DFT results

compound & space group & method & remark & Sc$_2$In$_2$AlN$_5$–Sc$_2$In$_2$GaN$_5$ mixing energy (R3m endmembers as reference) [meV/atom] \\
\hline
Sc$_4$In$_4$AlGaN$_{10}$ & No. 6 & HSE03 & doubtful: it includes the strain energy of another functional's geometry & 0.727 \\